Computed values

formula & space group & theory & particle elongation (Gibbs–Wulff construction) & flatness of the crystal's equilibrium form & proportion of the equilibrium particle surface occupied by the dominant facet type [%] & average surface energy γ_avg of the Wulff particle [J/m^2] & ΔE_f (5 nm particle) [eV per atom] & particle sphericity from the Wulff construction \\
\hline
NbVP & Pnma, no. 62 & r2SCAN+rVV10 & 1.07 & 1.02 & 38 & 2.423 & -0.745 & 0.94 \\
NiAs-type barium monoxide & P6_3/mmc, no. 194 & r2SCAN+rVV10 & 1.03 & 1 & 34 & 0.84 & -2.690 & 0.96 \\
Ti3ZnN & Cmcm & DFT (r2SCAN) & 1.04 & 1.168 & 30 & 2.17 & -0.772 & 0.94 \\
GaZr4N3 & P6_3/mmc, no. 194 & DFT (r2SCAN) & 1.3 & 1 & 38 & 1.92 & -1.396 & 0.93 \\